formula, space group, system, method, result
Ba3BiO5, "C2, monoclinic", "temperature: 300, doping: 20", r2SCAN with spin-orbit coupling, "electron conductivity effective mass m*_c (n = 10²⁰ cm⁻³, T = 300 K) 0.47 mₑ; doping-optimized n-type power factor at 300 K for a 10 fs scattering time 2.6 μW/(cm K²); maximum n-type power factor along the best axis at 300 K (τ = 10 fs) 4.7 μW/(cm K²); hole m*_cond at p = 10²⁰ cm⁻³ and 300 K 0.89 mₑ; maximum p-type power factor at 300 K (τ = 10 fs) 7.3 μW/(cm K²); maximum p-type power factor along the best axis at 300 K (τ = 10 fs) 11.2 μW/(cm K²)"
HoHfPt6, "P4/mmm, tetragonal", -, r2SCAN, average volume per atom 16 Å^3/atom
Hg17Te2, "P-3m1, trigonal", -, r2SCAN+rVV10, density 11.93 g/cc; energy of cohesion 0.91 eV atom⁻¹; density of states at the Fermi energy 0.28 per eV per atom
orthorhombic palladium disulfide, "Pbca, orthorhombic", "scheme: MBD-FI, parts: layers", HSE06 without dispersion (on r2SCAN+rVV10's structures), HSE06 exfoliation energy without dispersion correction -2.3 meV Å⁻²
nickel digermanide, "Fm-3m, cubic", -, r2SCAN, modulus of rigidity 38 GPa; E 103 GPa
PdIn7V7O28(SO4), "P1, triclinic", -, r2SCANh, formation energy -2.1 eV atom⁻¹
Mg2AsN3, "Cmc21, orthorhombic", (010) slab, r2SCAN, γ_surf 1.5 J/m²
Tc2Si, "I4/mmm, tetragonal", (001) slab, r2SCAN, work function φ 4.9 eV